crystal & space group & system & functional & remark & result \\
\hline
Nb_2/m-HfO$_{2}$(-111) (clean surface) & - & lowest-energy geometry found, no chemical reaction with the support & DFT (PBEsol) & the same calculation in r2SCAN+rVV10 missed its lab check & energy per atom relative to the bulk metal 2.98 eV \\
amorphous In-Zn oxide (In:Zn = 2:1) & - & O atom (bonded to 2 In and 2 Zn; 3.83 Å from the defect) at an O vacancy (charge +2; the missing O was bonded to 1 In and 3 Zn; nearest metals Zn at 1.8 Å, Zn at 2.0 Å, In at 2.7 Å, Zn at 2.7 Å and In at 3.3 Å) & r2SCAN meta-GGA & not checked against measurements; a learned potential made the glass; without the cell's charged background, about 0.2 eV higher per unit of positive charge; with the core hole its sign may differ & initial-state O 1s binding-energy shift (relative to its element's mean in the defect-free film) 0.36 eV; initial-state O 1s binding-energy shift (relative to the same atom without the defect) 0.07 eV \\
gaseous SnMe3(NiPr2) & - & name: (diisopropylamido)trimethyltin & ωB97M-V//ωB97X-D3(BJ) & not checked against measurements & vertical ionization energy 7.21 eV; adiabatic ionization energy 6.77 eV \\
tetragonal Hf$_{0.5}$Zr$_{0.5}$O$_{2}$ (P42/nmc) whose cation sites are 3.12% Al and 3.12% Gd and whose O sites are 1.56% vacant for charge compensation & - & relaxed lattice parameters and positions (zero stress), one Hf$_{15}$Zr$_{15}$AlGdO$_{63}$ SQS, no configurational averaging & HSE06 hybrid DFT & not checked against measurements; the tetragonal cell is distorted, and is tetragonal only on average & shortest edge of the pseudocubic cell 5.079 Å; middle edge of the pseudocubic cell 5.082 Å; longest edge of the pseudocubic cell 5.197 Å \\
α-cristobalite SiO$_{2}$ (101) with silanol number α$_{OH}$ = 4.9 nm⁻² (single silanols) & - & Y atom (in C12H14Y; bonded to 10 C, and to 2 O of the surface) of the adsorbed product of the step O-H* + Y(MeCp)3 → O-Y(MeCp)2* + MeCpH, surface coverage 0.61 nm⁻² & r2SCAN ΔSCF on r2SCAN+rVV10 geometries & not checked against measurements; the product may have lower forms; less sure for a transition metal in a compound & core-level Y 3d5/2 binding-energy shift (relative to Y bonded to 15 C in gaseous Y(MeCp)3) -0.14 eV; initial-state part of the Y 3d5/2 shift (relative to Y bonded to 15 C in gaseous Y(MeCp)3) 0.11 eV; final-state (screening) part of the Y 3d5/2 shift (relative to Y bonded to 15 C in gaseous Y(MeCp)3) -0.25 eV \\
P at the fcc Cu Σ13 (510)[001] symmetric tilt boundary & - & most stable site, solute coverage of 1 atom per 0.98 nm² & r2SCAN meta-GGA & - & shortest P-Cu distance from the solute 2.25 Å; Bader charge of the P solute -0.56 e; Voronoi volume of the P solute 11.6 Å³ \\
amorphous indium gallium zinc oxide with an atomic ratio of In:Ga:Zn = 3:2:1 & - & In atom (with a share of the trapped electrons; neighbours O at 2.15, 2.25 and 2.32 Å; nearest metal Ga at 2.67 Å; 3.34 Å from the defect) at interstitial H (charge -1; as a hydroxyl; nearest metals Ga at 2.4 Å, Ga at 2.5 Å, In at 2.6 Å, In at 2.9 Å and Ga at 3.3 Å) & r2SCAN ΔSCF & not checked against measurements; a learned potential made the glass; metals trap two of the electrons, and in HSE06 such forms are almost never as stable as charge +1; without the cell's charged background, about 0.2 eV higher per unit of positive charge & core-level In 3d binding-energy shift (relative to its element's mean in the defect-free film) -0.29 eV \\
SZn & No. 186 & (10-10) face, WZ, relaxed 1×1 slab, 19.8 Å thick, layer spacing at cut 2.20 Å, both faces Zn–S terminated, Zn at 1.13 Å below the outermost atom & r2SCAN meta-GGA & - & outward displacement from the bulk site 0.10 Å; lateral displacement from the bulk site 0.05 Å; Bader charge 0.94 e; shortest Zn-S distance 2.304 Å \\
gas-phase protolysis Co(acac)2 + CH3CH(CH3)OH → Co(CH3CH(CH3)O)(acac) + Hacac & - & Hacac: acetylacetone (enol), acac: acetylacetonate & collision-limit rate theory on r2SCAN-D4//ωB97X-D3(BJ) & the same calculation in ωB97M-V missed its lab check on rates; no saddle was found, and the real rate may be far lower & log10 of an upper bound on the rate constant in cm³ molecule⁻¹ s⁻¹ (100 °C, high-pressure limit) -22.8; log10 of an upper bound on the rate constant in cm³ molecule⁻¹ s⁻¹ (200 °C, high-pressure limit) -19.6; log10 of an upper bound on the rate constant in cm³ molecule⁻¹ s⁻¹ (300 °C, high-pressure limit) -17.6; log10 of an upper bound on the rate constant in cm³ molecule⁻¹ s⁻¹ (400 °C, high-pressure limit) -16.1 \\
hydroxylated α-Al$_{2}$O$_{3}$(0001), with 15.3 bridging OH per nm² & - & reaction O-H* + O-AlH2(NEtMe2)* → (O)2AlH(NEtMe2)* + H2 (later ligand exchange; following O-H* + AlH3(NEtMe2) → O-AlH2(NEtMe2)* + H2; the grafted Al is bonded to one O and one OH of the surface), simulation cell of area 1.37 nm² & r2SCAN+rVV10 & - & highest occupied level of the slab (before the step, relative to vacuum) -5.55 eV; lowest unoccupied level of the slab (before the step, relative to vacuum) -0.52 eV; change in the cell's outward dipole (at the transition state, from the surface before the step) -0.02 e Å \\
3C-CSi & No. 216 & defect pair of a Si-site vacancy and antisite C on the Si sublattice, 3C polytype, charge -1, Cs symmetry, local vibrational mode: the 3rd highest of 3, mostly of atoms other than the defect's C, in a phonon gap & HSE06 at r2SCAN's lattice & its lab check passed, but had no case like this & harmonic wavenumber 707 cm-1 \\
amorphous indium gallium zinc oxide with an atomic ratio of In:Ga:Zn = 2:1:3 & - & O atom (bonded to 1 In and 2 Zn at 1.89 to 2.07 Å), undefected host, quenched structure no. 5 & r2SCAN with semicore states & such values missed their lab check; a learned potential made the glass & quadrupole coupling C_Q of ¹⁷O 4.08 MHz \\
the reaction cyclo[CH2CH2CH2CH2CH]* → cyclo[CH2CH2CH2CHCH]* + H* on Ir(100) & - & - & harmonic transition-state theory on RPBE//rev-vdW-DF2 & - & log10 of the forward rate constant in s⁻¹ (200 °C) 10.0; log10 of the forward rate constant in s⁻¹ (300 °C) 10.5; log10 of the forward rate constant in s⁻¹ (400 °C) 10.9; log10 of the backward rate constant in s⁻¹ (300 °C, per site at unit coverages) 6.0 \\
amorphous TiSi with one added Bi atom & - & inserted into the largest voids, then relaxed, average over sites & r2SCAN meta-GGA & not checked against measurements; a learned potential made the glass & solution energy (against bulk Bi) 1.67 eV \\
amorphous InZnO_x (In/Zn = 1/5) & - & O atom (bonded to 1 In and 2 Zn; 1.84 Å from the defect) at interstitial H (charge +1; as a hydroxyl; nearest metals Zn at 2.4 Å, Zn at 2.6 Å, Zn at 2.6 Å, Zn at 2.8 Å and Zn at 2.9 Å) & HSE06 on r2SCAN geometries & such values missed their lab check; a learned potential made the glass; includes a lasting rearrangement of the glass; the sign means little, as η is near 1 & quadrupole coupling C_Q of ¹⁷O -3.41 MHz \\
amorphous GaZnO_x (Ga/Zn = 5/1) & - & Ga atom (with a share of the trapped electrons; neighbours O at 1.91, 1.91 and 2.05 Å; nearest metal Ga at 2.47 Å; 2.55 Å from the defect) at interstitial H (charge -1; as a hydroxyl; nearest metals Ga at 2.3 Å, Zn at 2.4 Å, Ga at 2.6 Å, Ga at 3.1 Å and Zn at 3.2 Å) & r2SCAN ΔSCF & not checked against measurements; a learned potential made the glass; metals trap two of the electrons; without the cell's charged background, about 0.2 eV higher per unit of positive charge & core-level Ga 2p binding-energy shift (relative to its element's mean in the defect-free film) -0.46 eV \\